DFT results

According to HSE06 with spin-orbit coupling, CaSnSeS (space group R3m, #160) has a difference between the direct and fundamental band gaps (HSE06+SOC) of 0.00 eV and an Eg(HSE06) − Eg(HSE06+SOC) of 0.05 eV. At the HSE06 with spin-orbit coupling level, PbO2 (space group P-3m1, #164) shows a difference between the direct and fundamental band gaps (HSE06+SOC) of 0.22 eV and an Eg(HSE06) − Eg(HSE06+SOC) of -0.01 eV. According to HSE06 with spin-orbit coupling, CaBi2Se4 (space group R-3m, #166) has a difference between the direct and fundamental band gaps (HSE06+SOC) of 0.00 eV and an Eg(HSE06) − Eg(HSE06+SOC) of 0.75 eV. At the HSE06 with spin-orbit coupling level, NaBiS2 (space group R-3m, #166) shows a difference between the direct and fundamental band gaps (HSE06+SOC) of 0.09 eV and an Eg(HSE06) − Eg(HSE06+SOC) of 0.64 eV. According to HSE06 with spin-orbit coupling, Cd3TeSe2 (space group Fdd2, #43) has a difference between the direct and fundamental band gaps (HSE06+SOC) of 0.00 eV and an Eg(HSE06) − Eg(HSE06+SOC) of 0.19 eV. According to HSE06 with spin-orbit coupling, ottemannite Sn2S3 (space group Pnma, #62) has a difference between the direct and fundamental band gaps (HSE06+SOC) of 0.07 eV and an Eg(HSE06) − Eg(HSE06+SOC) of 0.01 eV. At the HSE06 with spin-orbit coupling level, Ag3VTe4 (space group P-43m, #215) shows a difference between the direct and fundamental band gaps (HSE06+SOC) of 0.25 eV and an Eg(HSE06) − Eg(HSE06+SOC) of 0.11 eV. According to HSE06 with spin-orbit coupling, ordered BeGe0.5Si2.5As2 (space group Cm, #8) has a difference between the direct and fundamental band gaps (HSE06+SOC) of 0.08 eV and an Eg(HSE06) − Eg(HSE06+SOC) of 0.07 eV. According to HSE06 with spin-orbit coupling, PaVO5 (space group Pnma) has a difference between the direct and fundamental band gaps (HSE06+SOC) of 0.00 eV and an Eg(HSE06) − Eg(HSE06+SOC) of 0.15 eV. At the HSE06 with spin-orbit coupling level, Al2C (space group P63/mmc) shows a difference between the direct and fundamental band gaps (HSE06+SOC) of 0.78 eV and an Eg(HSE06) − Eg(HSE06+SOC) of 0.00 eV. According to HSE06 with spin-orbit coupling, Hf5CO8 (space group P-3m1) has a difference between the direct and fundamental band gaps (HSE06+SOC) of 0.54 eV and an Eg(HSE06) − Eg(HSE06+SOC) of 0.06 eV. At the HSE06 with spin-orbit coupling level, RbCuO (space group I4/mmm) shows a difference between the direct and fundamental band gaps (HSE06+SOC) of 0.00 eV and an Eg(HSE06) − Eg(HSE06+SOC) of 0.02 eV.